DFT results

Compound & Space group & experimental value & Theory & Result \\
\hline
RhNiZrHf & F4̄3m & - & DFT-r2SCAN & electrons per atom (filled shells, Hf 5d) 2.9; band centre from the Fermi level (filled shells, Hf 5d) -2.88 eV; electrons per atom (filled shells, Zr 4d) 3.1; band centre from the Fermi level (filled shells, Zr 4d) -2.81 eV; electrons per atom (filled shells, Ni 3d) 8.8; band centre from the Fermi level (filled shells, Ni 3d) -2.16 eV \\
MnZn₂Tl₃F₉ & P3̄m1 & - & r2SCAN+U & nearest neighbours (Zn–F) 2.04 Å; nearest neighbours (Mn–F) 2.13 Å; nearest neighbours (Tl–F) 2.93 Å \\
Na4Pm3TbS8 & R-3m & - & DFT-r2SCAN & electron mass (in the ab plane) 0.58 m_e; electron mass (along c) 0.79 m_e \\
In₃PbK₃I₈ & R3̄m & - & r2SCAN+rVV10 & calculated least direct gap with spin-orbit coupling 2.20 eV \\
Bi₃In₂Ca & C2/c & - & r2SCAN+rVV10 & unscreened plasma energy of free electrons 4.69 eV; least unscreened plasma energy over polarisations 4.45 eV; lowest plasmon 12.97 eV; plasmonic quality −ε1/ε2 at 633 nm 0.91; sunlight absorbed by an opaque piece 24 %; daylight through a 10 nm film 19 % \\
Ga₁₂Zn₅Cu₂ & C2/m & - & DFT-r2SCAN & resistivity times mean free path along worst axis 17.2 ×10⁻¹⁶ Ω m² \\
Mn(N₂H₅)Cl₃·2H₂O & P2₁/c & - & r2SCAN+U+rVV10 & mean Bader charge (N) -0.79 e; mean Bader charge (H) 0.54 e; mean Bader charge (Mn) 1.51 e; mean Bader charge (O) -1.26 e; mean Bader charge (Cl) -0.75 e \\
AgMnPaS4 & Imma & - & DFT-r2SCAN & electron density of states mass 3.2 m_e; effective density of conduction states at 300 K 1.4e+20 per cm³; distance to the next conduction band of its spin 0.00 eV; hole mass 1.1 m_e; hole density of states mass 2.2 m_e; effective density of valence states at 300 K 8.5e+19 per cm³ \\
Al₁₂Ir₇Ca₂ & P6̄ & - & DFT-r2SCAN & reflectance (450 nm) 42 %; reflectance (550 nm) 49 %; reflectance (633 nm) 52 %; reflectance (650 nm) 52 % \\
Mg2Se3O8 & C2/c & - & DFT-r2SCAN & elastic constant (C46) -3.1 GPa \\
Ga₃Fr & I4̄m2 & - & DFT-r2SCAN & gap slope with pressure 38.5 meV/GPa; calculated gap slope with log volume -1.31 eV; calculated least direct gap slope with log volume -2.29 eV; hydrostatic bulk modulus 34.0 GPa \\
Al₃RhNiCoZr₃ & P6̄ & - & DFT-r2SCAN & net moment 0.1 μB/atom \\
geikielite (TiMgO₃) & - & band gap 3.7 eV (geikielite) & DFT-HSE06 & calculated band gap 5.3 eV \\
TiLa₂CaO₆ & P2₁/c & - & DFT-r2SCAN & energy above hull 6 meV/atom; cohesive energy 6.75 eV/atom; density 5.65 g/cm³ \\
Au₃RhCa₄ & R3̄m & - & DFT-r2SCAN & states at Fermi level with spin-orbit coupling 0.51 per eV per atom \\
perovskite ZrCaS₃ & Pnma & - & DFT-r2SCAN & electron mass (along a) 0.48 m_e; electron mass (along b) 0.65 m_e; electron mass (along c) 0.67 m_e \\
UPbF₆ & Fm3̄m & - & DFT-HSE06 & sizes of the largest moments within atomic spheres (U) 1.67 μB \\
GaFeCsF₆ & Imma & - & r2SCAN+U & mean electron mass 0.53 m_e \\
Rb4RhSbCl12 & P4/mmm & - & r2SCAN+rVV10 & mean Bader charge (Rb) 0.87 e; mean Bader charge (Rh) 1.02 e; mean Bader charge (Sb) 2.32 e; mean Bader charge (Cl) -0.57 e \\
NpZnSr₂O₆ & C2/m & - & r2SCAN shifted to the HSE06 gap & refractive index at 589 nm (along b) 2.12; refractive index at 589 nm (at 16° from a) 2.13; refractive index at 589 nm (at 19° from c) 2.15 \\
C₁₆H₃₆Cu₂F₁₂N₆O₄P₂ & P1̄ & - & r2SCAN+rVV10 & electrons per atom (filled shells, F 2p) 5.4; band centre from the valence band top (filled shells, F 2p) -5.83 eV \\
InAgLi₂ & F4̄3m & - & DFT-r2SCAN & elastic constant (C11) 59.1 GPa; elastic constant (C12) 43.4 GPa; elastic constant (C44) 39.3 GPa \\
RuAsP & P2/m & - & r2SCAN shifted to the HSE06 gap & refractive index at long wavelengths 4.03; electronic permittivity 16.3; refractive index at 589 nm 5.04; birefringence at long wavelengths 0.486; birefringence at 589 nm 0.837; onset of direct absorption at 1 per μm 1.54 eV \\
NbRbS₃ & Cmc2₁ & - & r2SCAN+rVV10 & mean Bader basin volume (Rb) 27.6 Å³; mean Bader basin volume (Nb) 12.5 Å³; mean Bader basin volume (S) 31.1 Å³ \\